DFT results

Within rev-vdW-DF2, Ru(cyclo[CCHCHCHCH]) adsorbed on Ru(10-15) is found to have a minimum Ru-Ru bond length between adsorbate and surface of 2.47 Å, a shortest C-Ru distance (adsorbate C, surface Ru) of 2.15 Å, a r(Ru–C) within the adsorbate of 2.07 Å and a max. C-C bond length (adsorbate) of 1.47 Å.